DFT results

Formula, Case, Method, Mean qB(Te) [e], Mean qB(Hf) [e], Mean qB(O) [e]
Te-doped polar orthorhombic HfO2 (Pca2₁) with Te on 6.25% of cation sites, "σ = 0, single SQS configuration, Hf30Te2O64", r2SCAN+rVV10, 2.48, 2.73, -1.36